PBEsol run on BaSrZr₂O₆ in Fm-3m, +3.38% shear strain between [110] and [001] finished: strain energy per atom = 4.226 meV/atom, shear stress τ = 2.796 GPa
PET-MAD-S 1.6 (machine-learned potential) run on HfNi₂Si₂ in I4/mmm, +3% biaxial strain in the (100) plane finished: strain energy per atom = 18.21 meV/atom, ⟨σ_∥⟩ (tension positive) = 6.811 GPa
PET-OMat-S (machine-learned potential) run on ZrPtSi in Pnma, +2.25% shear strain between [100] and [001] finished: strain energy per atom = 2.567 meV/atom, shear stress τ = 2.204 GPa
PET-OMat-S (machine-learned potential) run on LiFeNbO₄ in Imma, -2.4% uniaxial strain along [100] finished: strain energy per atom = 1.998 meV/atom, uniaxial stress σ (positive in tension) = -2.250 GPa
MACE-MPA-0 (machine-learned potential) run on YInGa2Al2P6 in Cm, -2.4% biaxial strain in the (010) plane, other dimensions held finished: strain energy per atom = 14.79 meV/atom, ⟨σ_∥⟩ (tension positive) = -4.346 GPa
PET-OMat-S (machine-learned potential) run on SnGe₃Se₄ in C2/m, +0.5% biaxial strain in the (001) plane finished: strain energy per atom = 0.351 meV/atom, ⟨σ_∥⟩ (tension positive) = 0.459 GPa
PW91 run on Cd2TeSe in P-4m2, -4.5% biaxial strain in the (001) plane finished: strain energy per atom = 18.34 meV/atom, ⟨σ_∥⟩ (tension positive) = -2.049 GPa
EAM (force field) run on Pt₃NiAl₄ in R3, +1% biaxial strain in the (0001) plane, other dimensions held finished: strain energy per atom = 2.646 meV/atom, ⟨σ_∥⟩ (tension positive) = 2.798 GPa
SevenNet-l3i5 (machine-learned potential) run on Pt₅NiGe₂Si₂ in Cm, -3% biaxial strain in the (001) plane, other dimensions held finished: strain energy per atom = 37.38 meV/atom, ⟨σ_∥⟩ (tension positive) = -14.23 GPa
PET-OMat-S (machine-learned potential) run on Co₃Pd₄Ni₃ in Cm, -1.6% uniaxial strain along [100] finished: strain energy per atom = 1.079 meV/atom, uniaxial stress σ (positive in tension) = -1.605 GPa
CHGNet 0.3.0 (machine-learned potential) run on LaYAl₂S₆ in R32, +2.4% biaxial strain in the (0001) plane, other dimensions held finished: strain energy per atom = 12.35 meV/atom, ⟨σ_∥⟩ (tension positive) = 4.072 GPa
PET-OMat-S+D3(BJ) (machine-learned potential) run on Hf2ZrS6 in C2/m, -1.5% biaxial strain in the (001) plane finished: strain energy per atom = 3.255 meV/atom, ⟨σ_∥⟩ (tension positive) = -1.680 GPa
SevenNet-l3i5 (machine-learned potential) run on InGa2AlO6 in Cm, +3% uniaxial strain along [010], other dimensions held finished: strain energy per atom = 8.723 meV/atom, uniaxial stress σ (positive in tension) = 7.924 GPa
PBE run on InAl2GaPAs3 in Pm, +1.5% biaxial strain in the (001) plane finished: strain energy per atom = 4.493 meV/atom, ⟨σ_∥⟩ (tension positive) = 1.942 GPa
PBEsol run on TaCu in R-3m, +0.75% biaxial strain in the (0001) plane (remark: doubtful) finished: strain energy per atom = 1.657 meV/atom
CHGNet 0.3.0+D3(BJ) (machine-learned potential) run on KLaSn₂O₆ in P4/mmm, -1% uniaxial strain along [001] finished: strain energy per atom = 1.015 meV/atom, uniaxial stress σ (positive in tension) = -2.323 GPa
PBE run on Al₃NO₃ in R-3m, -1% uniaxial strain along [0001] finished: strain energy per atom = 1.303 meV/atom, uniaxial stress σ (positive in tension) = -4.475 GPa
PET-OMAD-S (machine-learned potential) run on PtNiSi₂ in Pmc2₁, -3.6% uniaxial strain along [010], other dimensions held finished: strain energy per atom = 15.07 meV/atom, uniaxial stress σ (positive in tension) = -10.49 GPa
SevenNet-0 (machine-learned potential) run on Sc₅AlN₆ in C2/m, -2% biaxial strain in the (001) plane finished: strain energy per atom = 11.04 meV/atom, ⟨σ_∥⟩ (tension positive) = -8.354 GPa
r2SCAN run on Hf2P in P-62m, -3% biaxial strain in the (0001) plane finished: strain energy per atom = 30.86 meV/atom, ⟨σ_∥⟩ (tension positive) = -9.733 GPa
MACE-MPA-0 (machine-learned potential) run on SnSiO₄ in P2, +2.4% biaxial strain in the (100) plane, other dimensions held finished: strain energy per atom = 3.822 meV/atom, ⟨σ_∥⟩ (tension positive) = 1.655 GPa
CHGNet 0.3.0 (machine-learned potential) run on MgCd in P3m1, +3% biaxial strain in the (0001) plane finished: strain energy per atom = 4.863 meV/atom, ⟨σ_∥⟩ (tension positive) = 1.137 GPa
PBEsol run on Sc5AlIn2N8 in P2, -2.25% biaxial strain in the (001) plane (remark: doubtful) finished: strain energy per atom = 17.93 meV/atom
SevenNet-0 (machine-learned potential) run on TaNbV2O10 in Pm, +1.12% shear strain between [010] and [100] finished: strain energy per atom = 0.188 meV/atom, shear stress τ = 0.422 GPa
MACE-MPA-0 (machine-learned potential) run on NbWSi₄ in P2₁/m, -1.2% biaxial strain in the (001) plane finished: strain energy per atom = 7.150 meV/atom, ⟨σ_∥⟩ (tension positive) = -6.999 GPa
LDA run on B1 ZnO, +2% biaxial strain in the (111) plane finished: strain energy per atom = 7.595 meV/atom, ⟨σ_∥⟩ (tension positive) = 6.349 GPa
MACE-MPA-0 (machine-learned potential) run on Co2Ir2NiCu3 in P1, +1.6% biaxial strain in the (001) plane, other dimensions held finished: strain energy per atom = 8.666 meV/atom, ⟨σ_∥⟩ (tension positive) = 6.664 GPa
PET-OMat-S+D3(BJ) (machine-learned potential) run on SiO₂ in C2, +1.5% biaxial strain in the (001) plane, other dimensions held finished: strain energy per atom = 3.313 meV/atom, ⟨σ_∥⟩ (tension positive) = 2.029 GPa
MACE-MPA-0+D3(BJ) (machine-learned potential) run on cotunnite HfO₂, +2% biaxial strain in the (010) plane finished: strain energy per atom = 11.60 meV/atom, ⟨σ_∥⟩ (tension positive) = 9.053 GPa
PBEsol run on WMoO₆ in P4/nmm, +0.5% biaxial strain in the (110) plane finished: strain energy per atom = 0.763 meV/atom, ⟨σ_∥⟩ (tension positive) = 1.851 GPa
PET-OMAD-S (machine-learned potential) run on InAl₂As₂Sb in Imm2, -0.8% uniaxial strain along [010] finished: strain energy per atom = 0.435 meV/atom, uniaxial stress σ (positive in tension) = -0.640 GPa
EAM (force field) run on W₃Mo₅ in C2, -2.4% biaxial strain in the (001) plane finished: strain energy per atom = 29.25 meV/atom, ⟨σ_∥⟩ (tension positive) = -12.64 GPa